First-principles data

With HSE06//r²SCAN+rVV10, we obtain for HCl-adsorbed AlN(101̄0) (surface density 1.1 HCl nm⁻², no preadsorbed species) (lateral cell area of 0.93 nm²) an E_VBM − E_vac for the upper half of the slab of -6.75 eV and a local LUMO energy in the slab's upper half (vacuum level as zero) of -2.68 eV.

Calculations on a rearranged form of amorphous Al2O3 with OH, after replacing 3.6 OH per nm² by Cl (1.11 nm² cell) with HSE06//r²SCAN+rVV10 (remark: a rebuilt layer, which a real surface needn't reach; one patch of a glass that a learned potential made) yield an E_VBM − E_vac for the upper half of the slab of -8.28 eV and a local LUMO energy in the slab's upper half (vacuum level as zero) of -2.89 eV.

With HSE06//r²SCAN+rVV10, we obtain for initially clean rutile TiO₂(110) with 7.8 adsorbed HCl molecules per nm² (lateral cell area of 1.15 nm²) (remark: a rebuilt layer, which a real surface needn't reach; sensitive to the slab's thickness) an E_VBM − E_vac for the upper half of the slab of -8.82 eV and a local LUMO energy in the slab's upper half (vacuum level as zero) of -6.03 eV.

Calculations on initially bare Si0.5Ge0.5(100), with buckled dimers (p(2×2)), after adsorbing 6.5 HF per nm² (lateral cell area of 1.23 nm²) with r²SCAN+rVV10 (remark: a rebuilt layer, which a real surface needn't reach; one random arrangement of the alloy; this method missed its lab check on level shifts) yield an E_VBM − E_vac for the upper half of the slab of -5.90 eV and a local LUMO energy in the slab's upper half (vacuum level as zero) of -4.30 eV.

Calculations on initially clean rutile SnO₂(110) with 2.3 adsorbed HCl molecules per nm² (lateral cell area of 1.29 nm²) with HSE06//r²SCAN+rVV10 (remark: sensitive to the slab's thickness) yield an E_VBM − E_vac for the upper half of the slab of -8.90 eV and a local LUMO energy in the slab's upper half (vacuum level as zero) of -5.51 eV.

Calculations on 4H-SiC(0001), with one H on each top Si atom, after replacing 3.1 H per nm² by F (lateral cell area of 0.98 nm²) with HSE06//r²SCAN+rVV10 (remark: on the hexagonally stacked one of this polytype's two terraces; r2SCAN+rVV10 missed its lab check on level shifts) yield an E_VBM − E_vac for the upper half of the slab of -7.36 eV and a local LUMO energy in the slab's upper half (vacuum level as zero) of -3.73 eV.

With r²SCAN+rVV10, we obtain for GaN(0001) with every outermost Ga singly capped (NH₂:NH₃ = 3:1), following NH₂ → F ligand exchange at 8.6 nm⁻² (lateral cell area of 1.05 nm²) (remark: the polar slab has an unscreened field) an E_VBM − E_vac for the upper half of the slab of -7.29 eV and a local LUMO energy in the slab's upper half (vacuum level as zero) of -3.76 eV.

Calculations on restructured clean m-HfO₂(001) after substituting 2 F for each of 5.7 O atoms per nm² (lateral cell area of 1.05 nm²) with HSE06//r²SCAN+rVV10 yield an E_VBM − E_vac for the upper half of the slab of -9.72 eV and a local LUMO energy in the slab's upper half (vacuum level as zero) of -3.53 eV.